Calculations on Rb₂TeBrCl₃I₂ (Cm) with PET-MAD-S 1.6 (machine-learned potential) yield a bulk modulus K of 10 GPa.